First-principles data

GeO$_{3}$Sn (space group R$\bar{3}$) by rev-vdW-DF2 => crystallographic density D$_{x}$ 5.22 g cm⁻³, formation energy ΔE$_{cp}$ relative to the most competing phases -25 meV atom⁻¹
BaSnP2S6 (space group P21) by r2SCAN+rVV10 => crystallographic density D$_{x}$ 3.46 g cm⁻³, cohesive energy E$_{c}$ 4.03 eV atom⁻¹
F$_{5}$H$_{3}$Sr (space group Pcca) by r²SCAN => crystallographic density D$_{x}$ 3.15 g cm⁻³, formation energy ΔE$_{cp}$ relative to the most competing phases 9 meV atom⁻¹, cohesive energy E$_{c}$ 4.01 eV atom⁻¹
CuMg$_{2}$Pt (space group Fm$\bar{3}$m) by GGA-PBEsol => crystallographic density D$_{x}$ 8.39 g cm⁻³, N(E$_{F}$) 0.32 per eV per atom